Simulation summary

Q: What does B2GP-PLYP-D3(BJ)//ωB97X-D3(BJ) give for the gas-phase dissociative electron attachment e⁻ + Hf(SiCl3)(NMe2)3 → Hf(SiCl3)(NMe2)2⁻ + NMe2 (remark: not checked against measurements; a ground state's spin is unsure)?
A: The reaction threshold energy from thermochemistry at 0 K is 3.65 eV.